Computed values

Compound & Symmetry & Case & Theory & Remark & Result \\
\hline
OH-terminated amorphous SiO$_{2}$ (4.1 OH nm⁻²) & - & surface O atom (bonded to Si, and to Si of the adsorbate; 0.3 Å below the adsorbate-free surface's top heavy atom; one of 2 alike) beside the adsorbed product of the step O-H* + O-SiHCl2* → (O)2SiHCl* + HCl (earlier: SiHCl3 binds at O-H and loses Cl as HCl), surface coverage 0.69 nm⁻² & HSE06 ΔSCF on r²SCAN+rVV10 geometries & its lab check passed, but had no case like this; one small patch, and a learned potential made the glass; the surface is metastable, as it has a lower form; the product may have lower forms & O 1s XPS peak position on a binding-energy scale zeroed at the adsorbate-free surface's vacuum level and calibrated with one measured line 538.38 eV; oxygen 1s core-electron binding energy shift (ΔCEBE) from the same level in the substrate 0.21 eV \\
wurtzite AlN & P6$_{3}$mc & nitrogen-site vacancy complexed with a carbon dopant on a nitrogen site, charge +3, spin 1/2, about Cs symmetry, nucleus: N with 4 Al at 1.81 to 1.92 Å, 3.05 Å from the atom with the most spin, mean of 2 alike & DD-PBE0 on HSE06 geometries & - & isotropic part of the nitrogen-14 hyperfine tensor 0.77 MHz; ¹⁴N anisotropic hyperfine constant b (A∥ = a + 2b) 0.84 MHz; e²Qq/h (¹⁴N) -0.39 MHz; N↑ − N↓ in the atom's Voronoi cell 0.012 electrons \\